Compound	Symmetry	Theory	Magnetic moment [μB per atom]
Al4Mo2Ca	I4/mmm	r2SCAN meta-GGA	0.00